Simulation summary

CsCrTe2 [R3m, rhombohedral] / AK13 / me*: 0.55 m₀
Cd4ZnHgSe6 [P1, triclinic] / r2SCAN / me*: 0.07 m₀
SnReF6 [R-3], on the lattice of PbReF6 / r2SCAN / me*: 1.98 m₀
NbVO5 [Cc, monoclinic], +3% [010] uniaxial strain, lateral dimensions fixed / r2SCAN / me*: 1.92 m₀
HgZn3SSe3 [Cm, monoclinic], (001) in-plane biaxial strain of -1.2% / PBEsol / me*: 0.07 m₀
indium disilicate [P2_1/m, monoclinic], +1.5% axial strain in the [100] direction / r2SCAN+D4 / me*: 0.34 m₀
Mg2SeTe [Cm, monoclinic], ordered Cm structure / PBEsol / me*: 0.19 m₀
Y2TaN3O [Immm, orthorhombic] / r2SCAN (remark: doubtful) / me*: 0.26 m₀